First-principles data

We ran r²SCAN on PaTc2Ga in P4/mmm and found that its real part of the dielectric constant at a wavelength of 633 nm is 9.3 and its imaginary relative permittivity (2nk) at 633 nm is 22. When Sr2LaPd9 in P63/mmc is calculated with r²SCAN, the real part of the dielectric constant at a wavelength of 633 nm is -1.9 and the imaginary relative permittivity (2nk) at 633 nm is 21. We ran r²SCAN+U on quadruple perovskite CaCu3Fe4O12 in Im-3 and found that its real part of the dielectric constant at a wavelength of 633 nm is 4.5 and its imaginary relative permittivity (2nk) at 633 nm is 6.6. When Ca2In3Sn4 in C2/m is calculated with r²SCAN, the real part of the dielectric constant at a wavelength of 633 nm is -24 and the imaginary relative permittivity (2nk) at 633 nm is 28. We ran r²SCAN on CaIr2Ga3 in Cmcm and found that its real part of the dielectric constant at a wavelength of 633 nm is -6.2 and its imaginary relative permittivity (2nk) at 633 nm is 12. When Sr2IrSi in Amm2 is calculated with r²SCAN, the real part of the dielectric constant at a wavelength of 633 nm is -1.9 and the imaginary relative permittivity (2nk) at 633 nm is 15. When La2RhPd in C2/m is calculated with r²SCAN, the real part of the dielectric constant at a wavelength of 633 nm is 4.3 and the imaginary relative permittivity (2nk) at 633 nm is 22. We ran r²SCAN+U on Fe2Sc2O7 in Fd-3m and found that its real part of the dielectric constant at a wavelength of 633 nm is 4.1 and its imaginary relative permittivity (2nk) at 633 nm is 3.3. We ran r²SCAN on Ca2Rh5SiB2 in P4/mbm and found that its real part of the dielectric constant at a wavelength of 633 nm is 4.0 and its imaginary relative permittivity (2nk) at 633 nm is 16. When Y4Ir3Ga in Pmm2 is calculated with r²SCAN, the real part of the dielectric constant at a wavelength of 633 nm is -2.9 and the imaginary relative permittivity (2nk) at 633 nm is 23. When Li2PtGa in F-43m is calculated with r²SCAN, the real part of the dielectric constant at a wavelength of 633 nm is -15 and the imaginary relative permittivity (2nk) at 633 nm is 5.7. When VW2 in Fmmm is calculated with r²SCAN, the real part of the dielectric constant at a wavelength of 633 nm is -1.9 and the imaginary relative permittivity (2nk) at 633 nm is 25. When Mg2RhIn3 in Pmma is calculated with r²SCAN, the real part of the dielectric constant at a wavelength of 633 nm is -5.3 and the imaginary relative permittivity (2nk) at 633 nm is 33. We ran r²SCAN+rVV10 on NbPd2Te3 in P21/m and found that its real part of the dielectric constant at a wavelength of 633 nm is 11 and its imaginary relative permittivity (2nk) at 633 nm is 14. We ran r²SCAN on CoIr2Pd in R-3m and found that its real part of the dielectric constant at a wavelength of 633 nm is -27 and its imaginary relative permittivity (2nk) at 633 nm is 27. When YMgCuAu in F-43m is calculated with r²SCAN, the real part of the dielectric constant at a wavelength of 633 nm is -8.6 and the imaginary relative permittivity (2nk) at 633 nm is 5.6. We ran r²SCAN on CoCu7 in Fm-3m and found that its real part of the dielectric constant at a wavelength of 633 nm is -16 and its imaginary relative permittivity (2nk) at 633 nm is 13. When Hf2BiP in P63/mmc is calculated with r²SCAN, the real part of the dielectric constant at a wavelength of 633 nm is 4.6 and the imaginary relative permittivity (2nk) at 633 nm is 16. We ran r²SCAN on Mg3AgAu in C2/m and found that its real part of the dielectric constant at a wavelength of 633 nm is -25 and its imaginary relative permittivity (2nk) at 633 nm is 17. We ran r²SCAN on MnAuAl2 in P4/mmm and found that its real part of the dielectric constant at a wavelength of 633 nm is -3.6 and its imaginary relative permittivity (2nk) at 633 nm is 18. When UOS in P4/nmm is calculated with r²SCAN, the real part of the dielectric constant at a wavelength of 633 nm is 8.5 and the imaginary relative permittivity (2nk) at 633 nm is 3.5. We ran r²SCAN on Ta3VMn2 in P4/mmm and found that its real part of the dielectric constant at a wavelength of 633 nm is 8.0 and its imaginary relative permittivity (2nk) at 633 nm is 26. We ran r²SCAN on YCo2P2 in P-3m1 and found that its real part of the dielectric constant at a wavelength of 633 nm is -3.9 and its imaginary relative permittivity (2nk) at 633 nm is 15. We ran r²SCAN on IrAl2 in Cmcm and found that its real part of the dielectric constant at a wavelength of 633 nm is 7.0 and its imaginary relative permittivity (2nk) at 633 nm is 7.3. We ran r²SCAN on Zr2CO in R-3m and found that its real part of the dielectric constant at a wavelength of 633 nm is -3.4 and its imaginary relative permittivity (2nk) at 633 nm is 11. When Mg4Ag2In3 in P-1 is calculated with r²SCAN, the real part of the dielectric constant at a wavelength of 633 nm is -23 and the imaginary relative permittivity (2nk) at 633 nm is 24. We ran r²SCAN+rVV10 on Ba3Zn2Bi4 in C2/m and found that its real part of the dielectric constant at a wavelength of 633 nm is 18 and its imaginary relative permittivity (2nk) at 633 nm is 15. When CaMg2Rh2 in P4/mbm is calculated with r²SCAN, the real part of the dielectric constant at a wavelength of 633 nm is -0.73 and the imaginary relative permittivity (2nk) at 633 nm is 15. When Sr2Ag5In5 in Pmmm is calculated with r²SCAN, the real part of the dielectric constant at a wavelength of 633 nm is -8.3 and the imaginary relative permittivity (2nk) at 633 nm is 20. When MgPd6Te2 in P-62m is calculated with r²SCAN, the real part of the dielectric constant at a wavelength of 633 nm is 2.0 and the imaginary relative permittivity (2nk) at 633 nm is 25. When NiPdCuSn in I-4m2 is calculated with r²SCAN, the real part of the dielectric constant at a wavelength of 633 nm is -3.5 and the imaginary relative permittivity (2nk) at 633 nm is 14. We ran r²SCAN on Mn3Al5 in I4/mmm and found that its real part of the dielectric constant at a wavelength of 633 nm is 2.7 and its imaginary relative permittivity (2nk) at 633 nm is 28.